Calculated properties

formula & case & method & remark & defect bond length d_C-P from a single-k-point calculation in the 64-site supercell [angstrom] & total spin moment m$_{spin}$ [μB] \\
\hline
indium(III) phosphide & C substitutional on P adjacent to a P-on-In antisite, defect charge +1, point group C3v & r2SCAN & further local modes may be missing & 1.790 & 0 \\